With r2SCAN, we obtain for Ca₆MgIn₃ (P2₁/m, No. 11) an average Bader charge of Ca of 1.21 e, an average Bader charge of Mg of -1.58 e and an average Bader charge of In of -1.90 e. Calculations on SrGa₂Al₂ (I4/mmm, No. 139) with r2SCAN yield an average Bader charge of Sr of 1.35 e, an average Bader charge of Ga of -1.64 e and an average Bader charge of Al of 0.97 e. Calculations on AgZnGa (I4mm, No. 107) with r2SCAN yield an average Bader charge of Ag of -0.32 e, an average Bader charge of Zn of 0.20 e and an average Bader charge of Ga of 0.12 e. Calculations on Y₂HfRh₃ (P-3m1, No. 164) with r2SCAN yield an average Bader charge of Y of 1.62 e, an average Bader charge of Hf of 1.58 e and an average Bader charge of Rh of -1.61 e. With r2SCAN, we obtain for Hf2TiPtN (P4/mmm) an average Bader charge of Hf of 1.71 e, an average Bader charge of Ti of 1.41 e, an average Bader charge of Pt of -2.75 e and an average Bader charge of N of -2.08 e. With r2SCAN, we obtain for Y₃ZnN (Pm-3m, No. 221) an average Bader charge of Y of 1.48 e, an average Bader charge of Zn of -2.36 e and an average Bader charge of N of -2.09 e. With r2SCAN, we obtain for Sc13Co2 (P-1) an average Bader charge of Sc of 0.62 e and an average Bader charge of Co of -3.47 e. Calculations on Ba₃In₂Sn₂ (C2/m, No. 12) with r2SCAN yield an average Bader charge of Ba of 1.22 e, an average Bader charge of In of -0.65 e and an average Bader charge of Sn of -1.18 e. Calculations on PdPt₅Te₁₂ (C2/m, No. 12) with r²SCAN+rVV10 yield an average Bader charge of Pd of -0.15 e, an average Bader charge of Pt of -0.44 e and an average Bader charge of Te of 0.19 e. Calculations on YFe₄In (F-43m, No. 216) with r2SCAN yield an average Bader charge of Y of 1.52 e, an average Bader charge of Fe of -0.33 e and an average Bader charge of In of -0.19 e. Calculations on Mg₉Cu₂Al₃Si₇ (P-6, No. 174) with r2SCAN yield an average Bader charge of Mg of 1.59 e, an average Bader charge of Cu of -1.28 e, an average Bader charge of Al of 1.62 e and an average Bader charge of Si of -2.37 e. With r²SCAN+U, we obtain for LiBaMnO3 (Cmcm) an average Bader charge of Li of 0.89 e, an average Bader charge of Ba of 1.53 e, an average Bader charge of Mn of 1.70 e and an average Bader charge of O of -1.37 e. Calculations on AgFeF4 (Pmna) with r²SCAN+U yield an average Bader charge of Ag of 0.82 e, an average Bader charge of Fe of 2.15 e and an average Bader charge of F of -0.74 e. With r2SCAN, we obtain for YAgW₂O₈ (P2/c, No. 13) an average Bader charge of Ag of 0.79 e, an average Bader charge of Y of 2.34 e, an average Bader charge of W of 3.07 e and an average Bader charge of O of -1.16 e. Calculations on AgMo₆Se₈ Chevrel phase with r2SCAN yield an average Bader charge of Ag of 0.45 e, an average Bader charge of Mo of 0.86 e and an average Bader charge of Se of -0.70 e. Calculations on K6InP3 (P1) with r²SCAN+rVV10 yield an average Bader charge of K of 0.74 e, an average Bader charge of In of 0.53 e and an average Bader charge of P of -1.65 e. Calculations on BaTe₃O₈ (C2/c, No. 15) with r2SCAN yield an average Bader charge of Ba of 1.67 e, an average Bader charge of Te of 2.75 e and an average Bader charge of O of -1.24 e. Calculations on Cs3PbNp3S8 (R-3m) with r²SCAN+rVV10 yield an average Bader charge of Cs of 0.81 e, an average Bader charge of Pb of 1.02 e, an average Bader charge of Np of 2.00 e and an average Bader charge of S of -1.18 e. Calculations on rock-salt InN with r2SCAN yield an average Bader charge of In of 1.66 e and an average Bader charge of N of -1.66 e. Calculations on PdZn₂ (Cmm2, No. 35) with r2SCAN yield an average Bader charge of Pd of -0.59 e and an average Bader charge of Zn of 0.30 e. With r²SCAN+rVV10, we obtain for BiSbTe3 (R3m) an average Bader charge of Bi of 0.75 e, an average Bader charge of Sb of 0.62 e and an average Bader charge of Te of -0.46 e. Calculations on Y2Pt5Cu5 (Pmmm) with r2SCAN yield an average Bader charge of Y of 1.87 e, an average Bader charge of Pt of -0.83 e and an average Bader charge of Cu of 0.08 e. With r2SCAN, we obtain for CaCuF4 (I4/mcm) an average Bader charge of Ca of 1.70 e, an average Bader charge of Cu of 1.39 e and an average Bader charge of F of -0.77 e. Calculations on V₂CrMn₃ (P4/mmm, No. 123) with r2SCAN yield an average Bader charge of V of 0.55 e, an average Bader charge of Cr of 0.18 e and an average Bader charge of Mn of -0.43 e.